Calculated properties

r2SCAN gives Fe2GaB2 [P2/m] a magnetic moment of 0.61 μB/atom.
r2SCAN gives CaSiTeO6 [P-6c2] (+3% strain applied along the [0001] axis) a static dielectric constant of 9.1.
r2SCAN gives In3Al2As3Bi2 [R3m] (remark: without LO-TO splitting) a highest zone-center phonon of 350 cm-1.
PBEsol gives Ti4AsSiN2 [P-6m2] a volume of 12.3 Å³/atom.
MACE-MPA-0 (machine-learned potential) gives CoCu2SiSe4 [I-42m] (remark: not the ground state) a volume of 21.1 Å³/atom.
mBEEF gives Y2IrSi [Amm2] a formation energy of -0.88 eV/atom.
LDA gives ZnHfO3 [R-3] (remark: doubtful: it includes the strain energy of another functional's geometry) a formation energy of -2.96 eV/atom.
r2SCAN gives L12 Co3Pt a volume of 12.2 Å³/atom.
LDA predicts that Hg2Zn2Se3Te [P-4m2] (remark: without LO-TO splitting) has a highest zone-center phonon of 208 cm-1.
LDA predicts that α-Li3BN2 has a calculated smallest direct gap of 3.945 eV.
HSE06 gives InCrO2 [R-3m] (under biaxial strain of +1.5% in the (11-20) plane, other dimensions fixed) a lowest optical phonon at the zone centre (negative if imaginary) of 71.91 cm⁻¹.
PBEsol predicts that MgOF [C2/m] has a lowest optical phonon at the zone centre (negative if imaginary) of 193.4 cm⁻¹, a mean electronic relative permittivity of 2.593 and a long-wavelength refractive index (mean over directions) of 1.610.
TM gives Ag2ZnI4 [P-42m] a hole mass (harmonic mean over directions) of 0.549 m_e.
r2SCAN predicts that Cu2CdSnSSe3 [Cm] (remark: without LO-TO splitting) has a highest zone-center phonon of 310 cm-1.
HSE06 gives PtTe2 [Pnnm] a lowest optical phonon at the zone centre (negative if imaginary) of 24.27 cm⁻¹.
MACE-MPA-0 (machine-learned potential) gives Ba4N2HCl [R-3m] a bulk modulus of 37 GPa.
PBEsol+DMFT gives HfZrCo4 [F-43m] a calculated band gap of 0.00 eV.
LDA gives MgWS4 [P2/c] (remark: without LO-TO splitting) a highest zone-center phonon of 459 cm-1.
AM05+U+SOC predicts that La2AuZnSi2 [P-6m2] has a density of states within about 0.2 eV of the Fermi level of 0.877 states/eV per atom.
B3PW91 predicts that YFCl2 [P6_3/mmc] has a calculated smallest direct gap of 6.257 eV.
r2SCAN+SOC predicts that Au4PdSn3 [Pmm2] has a density of states within about 0.2 eV of the Fermi level of 0.402 states/eV per atom.
evGW0@r2SCAN gives PdCaF6 [R-3] a calculated band gap of 6.80 eV.
HSE12 predicts that YTiMoIr2 [I-4m2] has a density of states within about 0.2 eV of the Fermi level of 0.518 states/eV per atom.
LDA predicts that NbSiSb [P4/nmm] has a volume of 17.8 Å³/atom.